First-principles data

crystal & case & theory & remark & result \\
\hline
amorphous SiO$_{2}$ slab bearing 4.1 OH per square nanometer of surface & band of the bend of OH bonded to Si (the lower in wavenumber of 2 such; one mode per cell) at the reacting site after the step O-SiHCl2* + H2O → O-SiHCl(OH)* + HCl (earlier: SiHCl3 binds at O-H and loses Cl as HCl), supercell cross-section 1.5 nm² & r2SCAN+rVV10 & such values missed their lab check in r2SCAN+rVV10; one small patch, and a learned potential made the glass; the product may have lower forms & ω$_{harm}$ 1098 1/cm; harmonic frequency with H replaced by D 824 1/cm \\
clean Si(111)-2×2 with adatoms & band of the symmetric Si-H stretch of SiH3 bonded to Si (one mode per cell) at the reacting site after the step SiH4(g) → SiH3* + H* (at an adatom and the nearest rest atom (bare Si and bare Si)), supercell cross-section 1.5 nm² & rev-vdW-DF2 & the product may have lower forms & ω$_{harm}$ 2117 1/cm \\
beta-silicon nitride & nearest-neighbor Mg$_\text{Si}$–Hf$_\text{Si}$ pair, charge -1, C1 but nearly Cs symmetry, local vibrational mode: the 2nd highest of 2, mostly of atoms other than the defect's Mg & HSE06 at r2SCAN's lattice & - & harmonic vibrational wavenumber 1207 1/cm \\
baddeleyite-type hafnia & nearest-neighbor Ti$_\text{Hf}$–C$_\text{O}$ pair, charge +4, at a 3-fold site of O, C1 symmetry, local vibrational mode: the 3rd highest of 3 & RPBE at r2SCAN's lattice & its lab check passed, but had no case like this; may lie within the host's longitudinal optical band & harmonic vibrational wavenumber 818 1/cm \\
4H-silicon carbide & nearest-neighbor Vac$_\text{C}$–B$_\text{Si}$ pair, 4H polytype, charge -1, C1 symmetry, local vibrational mode: the 2nd highest of 2, mostly of atoms other than the defect's B, in a phonon gap & r2SCAN meta-GGA & its lab check passed, but had no case like this & harmonic vibrational wavenumber 700 1/cm; harmonic local-mode frequency with boron-10 substituted for the defect's boron-11 atom 702 1/cm \\
surface-hydroxylated α-Al$_{2}$O$_{3}$(0001) with bridge-bonded OH at an areal density of 15.3 nm⁻² & band of the symmetric C-H stretch of CH3 bonded to O (one mode per cell) at the reacting site after the step O-H* + Hf(MeCp)2Me(OMe) → O-Hf(MeCp)2(OMe)* + CH4, supercell cross-section 1.4 nm² & DFT (PBEsol) & such values missed their lab check in r2SCAN+rVV10; the product may have lower forms & ω$_{harm}$ 2854 1/cm \\